First-principles data

Cu2ZnSnSeTe3 [Cm] by r2SCAN+SOC (remark: doubtful: it includes the strain energy of another functional's geometry) → E_f -0.31 eV per atom
tetragonal CaSnP2 [I-42d, no. 122] by LDA → E_f -0.49 eV per atom
tetragonal YPt3P [P4mm, no. 99] by r²SCAN → E_f -1.12 eV per atom
orthorhombic TaNbCN [Pmn21, no. 31] by mBEEF (remark: doubtful: it includes the strain energy of another functional's geometry) → E_f -0.81 eV per atom
ZrV4W [F-43m] by HSE06 → E_f 0.00 eV per atom
HfTa2WO10 [P4mm] by LDA (remark: doubtful: it includes the strain energy of another functional's geometry) → E_f -2.99 eV per atom
monoclinic Rh3AgGa2 [P2/m, no. 10] by HSE06 → E_f -0.55 eV per atom
rhombohedral MgPb2Sn2S5 [R3m, no. 160] by optB86b-vdW (remark: doubtful: it includes the strain energy of another functional's geometry) → E_f -0.80 eV per atom
trigonal MoAlN2 [P3m1, no. 156] by r²SCAN → E_f -0.75 eV per atom
tetragonal VRh3Ga2 [P4/mmm, no. 123] by PBEsol → E_f -0.60 eV per atom
trigonal Ti2TaMo3 [P3m1, no. 156] by MACE-MPA-0 (machine-learned potential) → E_f -0.12 eV per atom
tetragonal Li2Mg2SbP [P4mm, no. 99] by LDA → E_f -0.56 eV per atom